Simulation summary

compound; space group; system; theory; remark; surface formation energy [J m⁻²]
MnCo3; R-3m; (0001) surface, 3.9 Å film; MEAM (force field); -; 1.74
Sc₂PdCu(110); No. 123; 9.2 Å slab; DFT (PBEsol); -; 1.37
SrCaMgP₂(110); No. 36; 8.2 Å slab; PET-OMAD-S (machine-learned potential); -; 1.04
TaIr(001); No. 141; 10.4 Å slab; HSE06 hybrid DFT; doubtful: it includes the strain energy of another functional's geometry; 3.04
Pt₄Cu₃Al(100); No. 12; 5.9 Å slab; EAM (force field); -; 2.27
Hf5Zn; P4/mmm; (110) surface, 4.4 Å film; DFT (PBEsol); -; 1.72
Hf₆ZrTi₂(101̄0); No. 191; 8.4 Å slab; r2SCAN meta-GGA; -; 2.11
Mo₃N₂(101̄1); No. 167; 6.2 Å slab; DFT (PBEsol); -; 2.32
Pd3Ag2Sn; P2/m; (001) surface, 20.8 Å film; PET-OMat-S (machine-learned potential); -; 0.88
BaRu2Ge2; Fddd; (100) surface, 11.0 Å film; DFT (PBEsol); -; 1.43
InSeO3F; P-1; (001) surface, 13.0 Å film; DFT (PBEsol); -; 0.28
rutile HfO₂(001); -; 4.8 Å slab; MACE-MPA-0+D3(BJ) (machine-learned potential); -; 2.54